| Compound | Space group | Case | Functional | Remark | Result |
|---|---|---|---|---|---|
| RhSi | Pnma | free-standing 1.28 nm thick (001) film, 16 atomic layers, both faces Si-terminated and cut 0.93 Å above the next Rh layer, 300 K, current along [010] | RPBE on rescaled r2SCAN geometries | not checked against measurements | ballistic conductance per width G/W at -0.2 eV relative to the Fermi level 6.48 G₀/nm; ballistic conductance per width G/W at -0.1 eV relative to the Fermi level 6.91 G₀/nm; ballistic conductance per width G/W at +0.1 eV relative to the Fermi level 10.2 G₀/nm; ballistic conductance per width G/W at +0.2 eV relative to the Fermi level 11.1 G₀/nm |
| Cu(CF2C(O)CHC(CF3)O)(cod) adsorbed on Al/Cu-terminated η2-CuAl(001) (axes b < c < a) | - | cod: 1,5-cyclooctadiene | r2SCAN+rVV10//rev-vdW-DF2 | the same calculation in rev-vdW-DF2 missed its lab check | ΔE_form, energy zero set by solid Cu and CH4, H2O, HF and H2 gases 16.40 eV |
| TiF4 adsorbate on Al-terminated Al3Ti(110) bearing 17.9 Ti atoms nm⁻² | - | 1.4 nm² cell | rev-vdW-DF2 | the surface itself rearranges; the program warned about an electronic state; the layer rearranges into a lower form than its reference; it may split as it lands | shortest bond from adsorbate Ti to surface Ti 2.75 Å; d_min(F–Ti), adsorbate F to surface Ti 2.05 Å; r_max(Ti–F), adsorbate-internal bonds 2.15 Å |
| O-vacancy defect near the interface of an amorphous HfO2 film on amorphous SiO2 (model #2) | - | 1.2 Å into the amorphous SiO2 from interface 1, total charge 0, reaction: Si-Si + H2 → Si-H + H-Si | r²SCAN | one path at one site in one model; an end point may not be fully relaxed; may include a change elsewhere in the stack; the products have a lower arrangement; not checked against measurements | FS energy referenced to the separated reactants, neutral site and gas-phase H2 0.42 eV |
| MoS2 stack of 6 layers with layer stacking AbA BcB CaC AbA BcB AbA, sites lettered from the bottom | - | sites lettered from the bottom, anions in capitals | r2SCAN+rVV10 | not checked against measurements | electrostatic potential offset of layer 5 relative to layer 4 (averaged over each layer's atoms, layers labelled from the bottom) -55.3 mV; interlayer charge transfer (electrons moving from layer 4 up to layer 5) 1.78 ×10¹² cm⁻²; electrostatic potential offset of layer 6 relative to layer 5 (averaged over each layer's atoms, layers labelled from the bottom) 45.4 mV; interlayer charge transfer (electrons moving from layer 5 up to layer 6) -1.68 ×10¹² cm⁻² |
| a-InGaZnO4 (low density, 5.24 g/cc) | - | Ga atom (neighbours O at 1.82, 1.90, 1.91 and 2.31 Å; H at 1.64 Å; nearest metal In at 3.02 Å; 1.64 Å from the defect) at an O vacancy holding two H (charge 0; as two H on metals; the missing O was bonded to 1 In, 1 Ga and 1 Zn; nearest metals Ga at 1.7 Å, Zn at 2.0 Å, In at 2.6 Å, Zn at 3.0 Å and In at 3.6 Å) | LAK ΔSCF on r2SCAN geometries | not checked against measurements; a learned potential made the glass; includes a lasting rearrangement of the glass | Ga 2p core-level shift (CLS) from the mean Ga binding energy in the pristine film 0.30 eV |
| gaseous Os(OH)3 | - | name: trihydroxoosmium | G0W0@ωB97X-D3(BJ)//ωB97X-D3(BJ) | not checked against measurements | E_B of occupied level 13 (numbered from the HOMO, degenerate levels grouped) 29.9 eV; E_B of occupied level 14 (numbered from the HOMO, degenerate levels grouped) 31.2 eV |
| clean GaP(001)-2×4 with mixed dimers | - | reaction H2O(g) → OH* + H* (dissociative adsorption; OH goes to the Ga atom and H to the P atom) at the two atoms of one dimer (bare Ga and bare P), 2.36 nm² cell | r2SCAN+rVV10 | charges from the smooth valence density | Bader atomic charge on the reacting Ga centre at the saddle point 0.69 e; Bader atomic charge on the reacting P centre at the saddle point -0.73 e; Bader atomic charge on the reacting O centre at the saddle point -1.20 e; Bader atomic charge on the reacting H centre at the saddle point 0.24 e |
| amorphous Ga-Zn-O with Ga:Zn = 5:1 | - | H atom (of a hydroxyl; nearest O at 0.993 and 1.68 Å; its O has Ga at 1.92 Å (which has 4 O), Ga at 1.95 Å (5 O)) at interstitial H (charge +1; as a hydroxyl; nearest metals Ga at 2.3 Å, Ga at 2.4 Å, Ga at 2.7 Å, Ga at 2.9 Å and Ga at 3.0 Å) | HSE06 on r2SCAN geometries | such values missed their lab check, which had only other elements; a learned potential made the glass | quadrupolar coupling C_Q(²H) 0.210 MHz; EFG tensor asymmetry 0.11 |
| amorphous In-Ga-O with In:Ga = 3:1 | - | In atom (bonded to 5 O; 3.85 Å from the defect) at an O vacancy with one H 2.3 Å away (charge -1; as H on metal; the missing O was bonded to 4 In; the metals nearest to the vacant site are Ga at 1.6 Å, In at 2.2 Å, In at 2.3 Å, In at 2.6 Å and In at 3.7 Å) | LAK on r2SCAN geometries | such values missed their lab check, which had only other elements; a learned potential made the glass; it may ionize in a larger cell; metals trap two of the electrons, and in HSE06 such forms are almost never as stable as charge +1; the sign means little, as η is near 1 | C_Q(¹¹⁵In) -230 MHz |
| thermal ALD of CuAl2 on Al/Cu-terminated θ-CuAl2(101) from [CuCl]3, then Al(CH3CH(CH2)CH3)3 | - | doses: 10 Pa for 2 s then 100 Pa for 10 s, with 5 s purges | a mean-field microkinetic model on rev-vdW-DF2 (worse than guessing on published processes) | this model missed its lab check; growth may be false or begin too cold, as the functionals may put it too far downhill; growth from the precursor alone may be false; saturation is unsure, as dense layers rebuild the surface; growth, off the film's composition; the amount may depend on the film's assumed reach; the co-reactant alone keeps depositing its own metal | net GPC (Al, 100 °C) 12 atoms/nm²; net GPC (Cu, 100 °C) 26 atoms/nm² |
| Al–P oxidation by H2O2(aq) in AlP modeled as the Al(OH)2(H2O)-PH2 cluster | - | 3 further explicit waters, etchant at 1 mol/L, multistep oxidation | ωB97M-V/C-PCM//B3LYP-D4 | this method missed its lab check; includes the metal's uptake of water; the metal may hold too few waters | complexation free energy at 25 °C (reactant complex minus separated reactants) -19.3 kJ mol⁻¹; Gibbs free energy of the first transition state (H transfer) relative to the separated reactants at 25 °C 30.0 kJ mol⁻¹; G_rel(INT1), separated-reactant reference, intact bond and no new group other than water on the metal, 25 °C -30.3 kJ mol⁻¹; free energy of the second transition state (formation of the Al–O bond) relative to the isolated reactants at 25 °C -29.9 kJ mol⁻¹; ΔG of the second intermediate vs. separated reactants (bond intact, new ligand other than H2O on the metal, 25 °C) -43.5 kJ mol⁻¹; ΔG(separated reactants → TS3) at 25 °C with 2 H transfers in TS3 -29.0 kJ mol⁻¹ |